Computed values

crystal  case  functional  remark  ionization energy [eV]
ordered MoSe0.5S1.5  two-dimensional (2D) nanosheet, uniaxially strained by +0.8% along a shortest lattice vector  PBEsol  -  5.79
GeBi2Te4  two-dimensional (2D) nanosheet  PBE  doubtful  4.63
SnO  sheet, +4% uniaxial strain along a shortest lattice vector  rSCAN  -  5.75
WSeTe  two-dimensional (2D) nanosheet, under an in-plane biaxial strain of +2.4%  PBE  -  4.85
BiSbSeTe2  two-dimensional (2D) nanosheet  PBE  doubtful  5.07
ordered W0.5Mo0.5S2  two-dimensional (2D) nanosheet  HSE06@PBE  -  6.01
SnGeSSe  two-dimensional (2D) nanosheet  PBE  doubtful  5.20
MoSe2 (molybdenum(IV) selenide)  two-dimensional (2D) nanosheet  SCAN  -  5.55
VReSe2S2  two-dimensional (2D) nanosheet, -1% in-plane uniaxial strain perpendicular to the shortest lattice vector  PBE  doubtful  5.35
AgBr (silver monobromide)  two-dimensional (2D) nanosheet, in the unit cell of AgI  PBEsol+D3(BJ)  -  6.31
ScSbSe2Te  two-dimensional (2D) nanosheet  HSEsol  doubtful  5.05
ordered WS1.5Se0.5  two-dimensional (2D) nanosheet, uniaxial strain of +1% in the sheet plane, transverse to the shortest primitive vector, no Poisson relaxation  r²SCAN  doubtful  5.52
Mg2SnBr6  two-dimensional (2D) nanosheet  LDA+U  -  6.67
BAs (boron monoarsenide)  two-dimensional (2D) nanosheet  PBEsol  -  4.96
ordered InSe0.5S0.5  two-dimensional (2D) nanosheet, under an in-plane biaxial strain of +1.5%  HSE06@PBE  doubtful  6.43
ordered Cd0.75Zn0.25I2  two-dimensional (2D) nanosheet  AM05  -  6.01